DFT results

## wurtzite GaN with Be on 16.7% of the cation sites and Hf on 16.7% of the cation sites, stress-free, one quasi-random Ga32Be8Hf8N48 cell
r2SCAN+rVV10 results
average Born effective charge of Ga perpendicular to the c axis: 2.68 e
mean Z*<sub>∥</sub>(Ga), parallel to c: 2.79 e
average Born effective charge of Be perpendicular to the c axis: 1.87 e
mean Z*<sub>∥</sub>(Be), parallel to c: 1.92 e
average Born effective charge of Hf perpendicular to the c axis: 3.58 e
mean Z*<sub>∥</sub>(Hf), parallel to c: 4.31 e

## GaN (wurtzite), Sr content 8.33% and Zr content 8.33% of cation sites, stress-free, Ga<sub>40</sub>Sr<sub>4</sub>Zr<sub>4</sub>N<sub>48</sub> SQS supercell, one configuration
r2SCAN+rVV10 results
average Born effective charge of Ga perpendicular to the c axis: 2.68 e
mean Z*<sub>∥</sub>(Ga), parallel to c: 2.80 e
average Born effective charge of Sr perpendicular to the c axis: 2.30 e
mean Z*<sub>∥</sub>(Sr), parallel to c: 2.52 e
average Born effective charge of Zr perpendicular to the c axis: 3.89 e
mean Z*<sub>∥</sub>(Zr), parallel to c: 4.41 e